Simulation summary

Experiment gives Ru2Ge3 (P-4c2) a band gap of 0.34 eV (tetragonal high-temperature phase, high-temperature phase, gap derived from resistivity, resistivity vs temperature). We ran DFT-HSE06 on Ru2Ge3 (P-4c2) and found that its calculated largest gap near E_F is 0.779 eV and its calculated energy of the lowest unoccupied state relative to the highest occupied state is 0.779 eV.

When In8Te4Se3S (Pm) is calculated with r²SCAN+D3(BJ), the calculated largest gap near E_F is 0.677 eV and the calculated energy of the lowest unoccupied state relative to the highest occupied state is 0.677 eV.